First-principles data

| compound | space group | case | theory | result | experimental value |
|---|---|---|---|---|---|
| rhombohedral ZnSe | R3m | - | rMS-RPBEl | calculated Eg (direct) 1.672 eV | ZnSe (F-43m): band gap = 2.7 eV (p-type) |
| (110) orthorhombic NbK3Se2Te2 surface | Fmm2 | 20.2 Å film | r²SCAN | calculated Eg (direct) 1.603 eV | - |
| (001) monoclinic Sr2SiF8 surface | C2/m | 13.1 Å film | HSE | calculated Eg (direct) 7.248 eV | - |
| (010) monoclinic BiAgBaTe3 surface | P21/m | 6.8 Å film | HISS | calculated Eg (direct) 1.531 eV | - |
| Ba2PI | R-3m | (11-20) surface, 7.0 Å film | r²SCAN | calculated Eg (direct) 1.054 eV | - |
| triclinic WLiNa3O5 | P-1 | - | r²SCAN | calculated Eg (direct) 3.948 eV | - |
| (100) orthorhombic ordered In0.8Al0.2P0.8Sb0.2 surface | Imm2 | 8.4 Å film | r²SCAN | calculated Eg (direct) 1.021 eV | - |
| rhombohedral ordered Ga0.6Al0.4P0.8Sb0.2 | R3m | - | HISS | calculated Eg (direct) 1.056 eV; mh* (harmonic average over directions) 0.228 m₀ | - |